Calculated properties

compound & system & method & remark & energy of the crystal that it was cut from relative to the bulk monoclinic (P21/c) phase [meV per cation] \\
\hline
free-standing (001) slab of polar orthorhombic (Pca21) HfO$_{2}$ with 8 cation layers & polar axis ∥ c, H$_{2}$O coverage of 2 per 26 Å² cell on each face, face signs from as-cut P & one-shot HSE06 on r2SCAN+rVV10 orbitals and geometries & not checked against measurements & 71.9 \\